First-principles data

PBEsol predicts that monoclinic Na7O2(PO4) (space group Cm, no. 8) has a compression modulus of 42 GPa.
r2SCAN predicts that the (21-30) face of hexagonal Zr4GaSb (space group P-6m2, no. 187) has a surface formation energy of 1.51 J/m^2.